First-principles data

We ran transition-state theory on optB88-vdW//r2SCAN+rVV10 on HfCl4 adsorbed on a full inhibitor layer of hexafluoroacetylacetone (enol) (bound by Hhfac → C5HO2F6* + ½ H2; 2.5 per nm²), less one molecule per cell, on bare Ru(0001) (1.57 nm² cell, gas at 10 Pa) (remark: not checked against measurements; with estimated vibrations) and found that its log10 of the equilibrium fractional coverage by the intact molecule, ignoring reactions (250 °C) is 0.0. We ran transition-state theory on HSE06-D3(BJ)//r2SCAN+rVV10 on bis(ethylcyclopentadienyl)ruthenium adsorbed on a full inhibitor layer of (dimethylamino)trimethylsilane (bound by SiMe3(NMe2) + H* → SiC3H9* + C2H7N; 2.7 per nm²) on amorphous Al$_{2}$O$_{3}$ with 7.2×10¹⁴ OH/cm² (A = 1.11 nm², P = 10 Pa) (remark: not checked against measurements; one patch of a glass that a learned potential made; the slab has a lower form; with estimated vibrations) and found that its log10 of the equilibrium fractional coverage by the intact molecule, ignoring reactions (250 °C) is -7.0. When tricarbonyl(trimethylenemethane)ruthenium adsorbed on a full inhibitor layer of hexafluoroacetylacetone (enol) (bound by Hhfac + NH2* → C5HO2F6* + NH3; 1.7 per nm²) on NH$_{2}$/NH-terminated amorphous Si$_{3}$N$_{4}$ (4.3 NH$_{2}$/nm², 4.3 NH/nm²) (A = 1.16 nm², P = 10 Pa) is calculated with transition-state theory on HSE06-D3(BJ)//r2SCAN+rVV10 (remark: not checked against measurements; one patch of a glass that a learned potential made; the slab has a lower form; with estimated vibrations), the log10 of the equilibrium fractional coverage by the intact molecule, ignoring reactions (250 °C) is -10.2. When tetrakis(tert-butoxo)hafnium adsorbed on a full inhibitor layer of pyridine (bound by pyridine → C5H4N* + ½ H2; 4.7 per nm²) on bare W(110) (1.48 nm² cell, gas at 10 Pa) is calculated with transition-state theory on optB88-vdW//r2SCAN+rVV10 (remark: not checked against measurements; with estimated vibrations), the log10 of the equilibrium fractional coverage by the intact molecule, ignoring reactions (250 °C) is -6.0. When bis(ethylcyclopentadienyl)ruthenium adsorbed on a full inhibitor layer of butyltrihydroxysilane (bound by Si(nBu)(OH)3 + H* → SiC4H11O2* + H2O; 2.8 per nm²) on amorphous SiO$_{2}$ with 4.1×10¹⁴ OH/cm² (A = 1.45 nm², P = 10 Pa) is calculated with transition-state theory on rev-vdW-DF2//r2SCAN+rVV10 (remark: not checked against measurements; one patch of a glass that a learned potential made; the slab has a lower form; with estimated vibrations), the log10 of the equilibrium fractional coverage by the intact molecule, ignoring reactions (250 °C) is -7.8. When MoCl5 adsorbed on a full inhibitor layer of 3-hexyne (bound by hexyne → C6H9* + ½ H2; 3.3 per nm²), less one molecule per cell, on pristine Mo(110) (A = 1.54 nm², P = 10 Pa) is calculated with transition-state theory on rev-vdW-DF2//r2SCAN+rVV10 (remark: not checked against measurements; with estimated vibrations), the log10 of the equilibrium fractional coverage by the intact molecule, ignoring reactions (400 °C) is 0.0. When H2O adsorbed on a full inhibitor layer of butylphosphonic acid (bound by BuPO3H2 + OH* → PC4H10O3* + H2O; 4.5 per nm²) on m-ZrO$_{2}$(-111) hydroxylated with 4.5 bridging OH nm⁻² (A = 1.33 nm², P = 10 Pa) is calculated with transition-state theory on HSE06-D3(BJ)//r2SCAN+rVV10 (remark: r2SCAN+rVV10 missed its lab check on layers' densities and losses; the reference surface relaxed to a lower form), the log10 of the equilibrium fractional coverage by the intact molecule, ignoring reactions (250 °C) is -7.9. When methylsilane adsorbed on 2×1 reconstruction of the Si$_{0.5}$Ge$_{0.5}$ (100) surface terminated with one hydrogen per dimerized atom (A = 1.22 nm², P = 10 Pa) is calculated with transition-state theory on ωB97M-V//r2SCAN+rVV10 (remark: not checked against measurements; one random arrangement of the alloy), the log10 of the equilibrium fractional coverage by the intact molecule, ignoring reactions (250 °C) is -8.2. We ran transition-state theory on r2SCAN+rVV10 on RuO4 adsorbed on a full inhibitor layer of ethanol (bound by EtOH → C2H5O* + ½ H2; 6.7 per nm²) on clean TiN(100) (A = 1.78 nm², P = 10 Pa) (remark: not checked against measurements; its electronic state is in doubt; the adsorbed precursor is ionized, so this holds only at about one per cell; with estimated vibrations) and found that its log10 of the equilibrium fractional coverage by the intact molecule, ignoring reactions (250 °C) is -1.7. When tetrakis(dimethylamido)hafnium adsorbed on AlN(0001) with θ(NH$_{2}$) = 0.75 and θ(NH$_{3}$) = 0.25 per top-layer Al atom (A = 1.00 nm², P = 10 Pa) is calculated with transition-state theory on optB88-vdW//r2SCAN+rVV10 (remark: not checked against measurements; the polar slab has an unscreened field), the log10 of the equilibrium fractional coverage by the intact molecule, ignoring reactions (250 °C) is -7.4. When H2O adsorbed on a full inhibitor layer of pyrrole (bound by pyrrole → C4H4N* + ½ H2; 4.0 per nm²) on pristine Cu(111) (A = 1.48 nm², P = 10 Pa) is calculated with transition-state theory on rev-vdW-DF2//r2SCAN+rVV10 (remark: r2SCAN+rVV10 missed its lab check on layers' densities and losses; includes a rearrangement of the surface), the log10 of the equilibrium fractional coverage by the intact molecule, ignoring reactions (250 °C) is -9.3.